Computed values

* 2H-SnS₂, wavelength: 662: HSE06 with independent particles absorption coefficient at 662 nm on HSE06's bands 0 per μm, electronic permittivity by independent particles on HSE06's bands 6.90; vs experiment: electronic permittivity = 5.7 (along c, infrared reflectivity)